Computed values

When Hf replacing Ta (site 2 of 2) in ordered Zr0.5Ti0.5TaSi4 (Pmm2) (substitution level 1/8) is calculated with HSE06 (remark: doubtful: it includes the strain energy of another functional's geometry), the substitution energy is -0.8 eV.